Computed values

1. CHCHC(a) → CHC(a) + CH(a) on the molybdenum (321) surface: r2SCAN+rVV10//rev-vdW-DF2 (remark: not checked against measurements) reaction energy (each species adsorbed separately) -0.42 eV
2. isolated system of one neutral nitrogen atom and one neutral lutetium atom, lowest state found, E(AB) − E(A) − E(B): scalar-relativistic CCSD(T) (remark: not checked against measurements) interaction energy (0.6 Å apart) 408.5 eV, interaction energy (0.7 Å apart) 229.4 eV, interaction energy (0.8 Å apart) 128.7 eV, interaction energy (0.9 Å apart) 72.41 eV, interaction energy (1.3 Å apart) 5.960 eV, interaction energy (1.5 Å apart) -0.620 eV
3. short-circuited SrVO3/KNbO3/SrVO3 (001) capacitor with a tetragonal P4mm film and SrO-terminated electrodes, 17 cation planes thick, ending in NbO2, cubic perovskite SrVO3 strained to fit the film, abrupt single-domain model, at the interface that the polarization points toward: r2SCAN+rVV10 (remark: not checked against measurements) areal density of contacts from the film's Nb to the electrode's O 6.3 per nm², shortest length of contacts from the film's Nb to the electrode's O 2.01 Å, mean length of contacts from the film's Nb to the electrode's O 2.01 Å, areal density of contacts from the film's O to the electrode's Sr 25.4 per nm², shortest length of contacts from the film's O to the electrode's Sr 2.80 Å, mean length of contacts from the film's O to the electrode's Sr 2.80 Å
4. hydroxylated α-cristobalite SiO2(101) (single silanols, 4.9 OH/nm²), C atom (in C2H6AlO3; bonded to 2 H, O and Al) of the adsorbed product of the step O-AlMe2* + O3 → O-AlMe(CH2-OOOH)* (earlier: AlMe3 monomer binds at O-H and loses Me as CH4), θ = 0.61 nm⁻²: r2SCAN on r2SCAN+rVV10 geometries (remark: the product may have lower forms) Bader charge of C (ground state) -0.21 e, Bader charge of C (with the core hole, counting its charge) -0.82 e, adsorbate's gain of Bader electrons with the core hole (which overstates the charge transfer) 0.10
5. amorphous In-Ga-Zn oxide (In:Ga:Zn = 5:1:3), Ga atom (neighbours O at 1.80, 1.88, 1.88 and 1.92 Å; nearest metal In at 2.91 Å), defect-free, quenched sample 1: DFT (r2SCAN) (remark: not checked against measurements; a learned potential made the glass) initial-state Ga 1s binding-energy shift (relative to its element's mean in the defect-free film) 0.20 eV
6. monoclinic hafnium oxide, substitutional P on the O site (P_O), oxygen site having 3 hafnium neighbours, mean distance 2.08 Å, excess of spin-up over spin-down worth 0 μB at charge +1 and 1 μB at charge 0: DD-r2SCAN (remark: it has rearranged away from the named sites; one charge is never the lowest (negative U)) mass-weighted displacement ΔQ between the charge states (+1/0) 5.34 amu^½ Å, largest displacement of an atom between the charge states (+1/0) 0.57 Å
7. otherwise H-passivated (11-20) surface of 4H-SiC, band of the Si-H stretch of SiH3 bonded to C (mixed with the Si-H stretch of SiH bonded to three C; the lower in wavenumber of 2 such; 2 modes per cell) at the reacting site after the step SiH4(g) → SiH3* + H* (at two bonded surface atoms (bare Si and bare C)), in-plane cell area of 1.1 nm²: r2SCAN+rVV10 (remark: not checked against measurements; the product may have lower forms) infrared intensity (per cell, field normal to the surface) 59 km/mol
8. (CH3)3SiCl* on an otherwise adsorbate-free Al(111) facet, molecular adsorption, coverage 0.91 nm⁻²: r2SCAN+rVV10 (remark: some Bader basins are ill defined) net Bader charge on the adsorbate -0.06 e
9. amorphous In-Ga-Zn-O (In:Ga:Zn = 1:2:1), O atom (neighbours Ga at 1.85 Å (which has 4 O), Ga at 1.87 Å (4 O), Zn at 1.99 Å (3 O); 2.55 Å from the defect) at an O vacancy (charge 0; the missing O was bonded to 1 In, 2 Ga and 1 Zn; nearest metals In at 1.4 Å, Ga at 1.8 Å, Zn at 2.5 Å, Ga at 2.5 Å and Ga at 3.5 Å): LAK with a full core hole on r2SCAN geometries (remark: such values missed their lab check; a learned potential made the glass) shift of the onset of the O K-edge absorption (relative to the same atom without the defect) -0.06 eV, shift of the centroid of the O K-edge absorption (relative to the same atom without the defect) 0.04 eV
10. amorphous In-Zn mixed oxide with a molar In-to-Zn ratio of 1:1, O atom (bonded to 3 In and 1 Zn at 1.95 to 2.28 Å), defect-free, melt-quenched sample 2: DFT (r2SCAN) (remark: such values missed their lab check; a learned potential made the glass) quadrupole coupling C_Q of ¹⁷O -2.04 MHz, field-gradient asymmetry η 0.89
11. otherwise hydrogen-covered silicon (110) face, band of the rock of SiH2 bonded to Ge and Si (mixed with the rock of SiH3 bonded to Si; one mode per cell) at the reacting site after the step Si2H6(g) → Si2H5* + H* (at two bonded surface atoms (bare Ge and bare Ge)), in-plane cell area of 1.3 nm²: DFT (PBEsol) (remark: not checked against measurements; the product may have lower forms; less sure, as it couples to atoms that were held; rough, from few k-points) infrared intensity (per cell, summed over both in-plane directions) 4.2 km/mol
12. 2-atom iridium cluster on the (100) surface of copper, lowest-energy structure found, unreacted with the surface: RPBE (remark: the same calculation in r2SCAN+rVV10 missed its lab check) binding energy per atom against isolated adatoms (positive if bound) 0.44 eV, energy to detach one atom as an isolated adatom 0.88 eV, energy per atom relative to the bulk metal 1.79 eV, binding energy per atom against free atoms (positive if bound) 4.74 eV
13. amorphous In-Ga-Zn-O (In:Ga:Zn = 10:1:1), In atom (neighbours O at 2.08, 2.09, 2.14, 2.26 and 2.28 Å; nearest metal In at 3.20 Å; 2.19 Å from the defect) at an O vacancy (charge +1; the missing O was bonded to 4 In; nearest metals In at 2.2 Å, In at 2.2 Å, In at 2.3 Å, In at 2.3 Å and In at 3.4 Å): DFT (r2SCAN) (remark: a learned potential made the glass; it may ionize in a larger cell; this form is never the stable one in HSE06) net s spin on the atom (in its PAW sphere) 0.014 electrons, net p spin on the atom (in its PAW sphere) 0.013 electrons, net d spin on the atom (in its PAW sphere) 0.005 electrons
14. NHNH adsorbed on the Ru(0001) surface precovered with 9.8 × 10^14 F atoms/cm², in-plane cell area 1.02 nm²: optB88-vdW//rev-vdW-DF2 (remark: the same calculation in rev-vdW-DF2 missed its lab check on clean surfaces) adsorption energy (negative if bound) -2.34 eV, change in adsorption energy from the clean surface (positive if weaker) 0.16 eV
15. gas-phase silylation Rh(acac)(cod) + Si2H6 → Rh(SiH3)(cod) + SiH3OC(CH3)(CHC(CH3)(O)), acac: acetylacetonate, cod: 1,5-cyclooctadiene: r2SCAN-D4//ωB97X-D3(BJ) (remark: not checked against measurements; a far lower saddle may exist) transition-state enthalpy at 298 K (relative to the separated reactants, singlet path, step 1 of 2) 42.2 kJ/mol
16. antipolar orthorhombic (Pbca) HfO2 with Gd on 3.12% of the cation sites and Nb on 3.12% of the cation sites, stress-free, one quasi-random Hf30GdNbO64 cell: r2SCAN+rVV10 mean Bader charge of Gd 2.21 e, mean Bader charge of Hf 2.73 e, mean Bader charge of Nb 2.88 e, mean Bader charge of O -1.36 e